First-principles data

Within DFT-r2SCAN, hexagonal SrLaPt8B2 (space group P6/mmm) is found to have an energy width ΔE of the hyperbolic window of 0.00 eV and an absorptive part ε_2 of the interband dielectric function averaged from 800 to 2500 nm of 39.
Within DFT-r2SCAN, Sr3Pt2O6 (space group C2/c) is found to have a ΔE(VB1–VB2) of 0.23 eV.
Within DFT-r2SCAN, rhombohedral CaScAu4Zn2 (space group R-3m) is found to have an imaginary part of the interband dielectric function at 0.5 eV of 119, an imaginary part of the interband dielectric function at 0.75 eV of 49, an imaginary part of the interband dielectric function at 1 eV of 28, an imaginary part of the interband dielectric function at 1.25 eV of 18, an imaginary part of the interband dielectric function at 1.5 eV of 12 and an imaginary part of the interband dielectric function at 2 eV of 9.5.
Within r2SCAN+U, triclinic Zn2FeTeO6 (space group P1) is found to have a magnitude of m_s(Fe) with SOC of 3.42 Bohr magnetons.
orthorhombic Cu5ScS4 (space group Immm) was studied in DFT-r2SCAN, where its mean atomic volume equals 15.8 Å^3/atom.
Within DFT-r2SCAN, orthorhombic BaLa2Ru (space group Pmmn) is found to have a principal EFG component V_zz at the Ba site of 2.94 ×10²¹ V/m², an electric field gradient asymmetry η at the barium nucleus of 0.74, a magnitude of the Ba quadrupole coupling constant of 16.8 MHz, a highest zero-field quadrupole resonance frequency of the Ba nuclei of 9.11 MHz, a principal EFG component V_zz at the Ru site of 7.51 ×10²¹ V/m² and an electric field gradient asymmetry η at the ruthenium nucleus of 0.48.
Within DFT-r2SCAN, orthorhombic Zr2Rh5Pt (space group Pbam) is found to have an imaginary part of the interband dielectric function at 0.5 eV of 18, an imaginary part of the interband dielectric function at 0.75 eV of 33, an imaginary part of the interband dielectric function at 1 eV of 53, an imaginary part of the interband dielectric function at 1.25 eV of 39, an imaginary part of the interband dielectric function at 1.5 eV of 31 and an imaginary part of the interband dielectric function at 2 eV of 15.
monoclinic Ti4AlSb (space group C2/m) was studied in DFT-r2SCAN, where its average atomic basin volume of titanium from Bader analysis equals 14.3 Å^3, its average atomic basin volume of aluminum from Bader analysis equals 19.4 Å^3 and its average atomic basin volume of antimony from Bader analysis equals 27.3 Å^3.
orthorhombic Ba2YMn3O7 (space group Pmmm) was studied in r2SCAN+U, where its incompressibility equals 121 GPa.
rhombohedral MgHf3Zr4N8 (space group R-3m) was studied in DFT-r2SCAN, where its ΔH_f equals -1.86 eV atom⁻¹.
monoclinic Sr2CaIn2Bi4 (space group C2/m) was studied in r2SCAN+rVV10, where its shortest In–Bi distance equals 2.94 Å, its shortest Ca–Bi distance equals 3.25 Å and its shortest Sr–Bi distance equals 3.53 Å.
monoclinic CaFe(SO4)2 (space group C2/m) was studied in r2SCAN+U, where its principal EFG component V_zz at the S site equals -2.07 ×10²¹ V/m², its electric field gradient asymmetry η at the sulfur nucleus equals 0.14, its magnitude of the S quadrupole coupling constant equals 3.48 MHz and its highest zero-field quadrupole resonance frequency of the S nuclei equals 1.75 MHz.
Within DFT-r2SCAN, orthorhombic Hf7Sb2As2 (space group Imm2) is found to have a calculated band gap of 0.00 eV.
Within DFT-r2SCAN, Rh2Ga9 (space group Pc) is found to have an imaginary part of the interband dielectric function at 3 eV of 23 and an imaginary part of the interband dielectric function at 5 eV of 9.6.
Within r2SCAN shifted to the HSE06 gap + SOC, orthorhombic BaPb2S3 (space group Immm) is found to have a refractive index extrapolated to infinite wavelength of 3.12, a high-frequency dielectric constant ε_∞ of 9.71, a refractive index at 589 nm of 3.73, a birefringence in the long-wavelength limit of 0.265, a Δn at 589 nm of 0.444 and a direct absorption edge (α = 1 μm⁻¹) of 1.55 eV.
monoclinic Ba2GeF8 (space group C2/m) was studied in DFT-r2SCAN, where its principal EFG component V_zz at the Ba site equals -13.7 ×10²¹ V/m², its electric field gradient asymmetry η at the barium nucleus equals 0.46, its magnitude of the Ba quadrupole coupling constant equals 78.2 MHz, its highest zero-field quadrupole resonance frequency of the Ba nuclei equals 40.5 MHz, its principal EFG component V_zz at the Ge site equals 1.73 ×10²¹ V/m² and its electric field gradient asymmetry η at the germanium nucleus equals 0.58.